{"compound": "first transition state in the aqueous oxidation of the Si-H bond of Si(SiH3)2(OH)-H (a cluster model of silicon) by H2O2 with F⁻", "system": "3 further explicit waters, etchant at 1 mol/L, its parts already together, multistep oxidation; at this point: Si-O forms and H transfer", "method": "ωB97M-V/SMD//B3LYP-D4", "Si-H Wiberg bond order (bond to the leaving group)": 0.91, "intrinsic atomic orbital charge on the central Si [e]": 0.69, "intrinsic atomic orbital charge on the leaving H [e]": -0.16, "Si-O Wiberg bond order (forming bond)": 0.29}
{"compound": "intermediate in the aqueous oxidation of the Si-H bond of Si(OH)3-H by ClO⁻", "system": "3 further explicit waters, etchant at 1 mol/L, multistep oxidation; at this point: adduct", "method": "ωB97M-V/SMD//B3LYP-D4", "Si-H Wiberg bond order (bond to the leaving group)": 0.77, "intrinsic atomic orbital charge on the central Si [e]": 1.62, "intrinsic atomic orbital charge on the leaving H [e]": -0.25}
{"compound": "transition state in the aqueous cleavage of the Si-H bond of SiH2(SiH3)-H (a cluster model of silicon) by HF with H3O⁺", "system": "3 further explicit waters, etchant at 1 mol/L, its parts already together, direct path with no adduct; at this point: Si-F forms, Si-H breaks and 3 H transfers", "method": "ωB97M-V/SMD//B3LYP-D4", "Si-H Wiberg bond order (bond to the leaving group)": 0.46, "intrinsic atomic orbital charge on the central Si [e]": 0.68, "intrinsic atomic orbital charge on the leaving H [e]": -0.26, "Si-F Wiberg bond order (forming bond)": 0.36}
{"compound": "second transition state in the aqueous cleavage of the Si-H bond of Si(OSiH3)(SiH3)2-H (a cluster model of silicon's native oxide) by HF2⁻ with NH4⁺", "system": "3 further explicit waters, etchant at 1 mol/L, its parts already together, associative path; at this point: Si-H breaks and H transfer", "method": "ωB97M-V/SMD//B3LYP-D4", "Si-H Wiberg bond order (bond to the leaving group)": 0.30, "intrinsic atomic orbital charge on the central Si [e]": 0.97, "intrinsic atomic orbital charge on the leaving H [e]": -0.30}
{"compound": "first transition state in the aqueous cleavage of the Si-H bond of SiH3-H by NH2O⁻", "system": "3 further explicit waters, etchant at 1 mol/L, associative path; at this point: Si-O forms and H transfer", "method": "ωB97M-V/SMD//B3LYP-D4", "Si-H Wiberg bond order (bond to the leaving group)": 0.92, "intrinsic atomic orbital charge on the central Si [e]": 0.62, "intrinsic atomic orbital charge on the leaving H [e]": -0.18, "Si-O Wiberg bond order (forming bond)": 0.18}
{"compound": "third transition state in the aqueous cleavage of the Si-H bond of SiF3-H by water (helped by NH3)", "system": "3 further explicit waters, etchant at 1 mol/L, associative path; at this point: Si-H breaks and 3 H transfers", "method": "ωB97M-V/SMD//B3LYP-D4", "Si-H Wiberg bond order (bond to the leaving group)": 0.43, "intrinsic atomic orbital charge on the central Si [e]": 1.83, "intrinsic atomic orbital charge on the leaving H [e]": -0.28}
{"compound": "transition state in the aqueous cleavage of the Si-H bond of SiH2(SiH3)-H (a cluster model of silicon) by water (helped by H3PO4)", "system": "3 further explicit waters, etchant at 1 mol/L, direct path with no adduct; at this point: Si-O forms, Si-H breaks and 3 H transfers", "method": "ωB97M-V/SMD//B3LYP-D4", "Si-H Wiberg bond order (bond to the leaving group)": 0.39, "intrinsic atomic orbital charge on the central Si [e]": 0.63, "intrinsic atomic orbital charge on the leaving H [e]": -0.21, "Si-O Wiberg bond order (forming bond)": 0.37}
{"compound": "intermediate in the aqueous oxidation of the Si-H bond of Si(OSiH3)(SiH3)2-H (a cluster model of silicon's native oxide) by H2O2 with HF", "system": "3 further explicit waters, etchant at 1 mol/L, its parts already together, multistep oxidation; at this point: adduct", "method": "ωB97M-V/SMD//B3LYP-D4", "Si-H Wiberg bond order (bond to the leaving group)": 0.91, "intrinsic atomic orbital charge on the central Si [e]": 0.67, "intrinsic atomic orbital charge on the leaving H [e]": -0.15}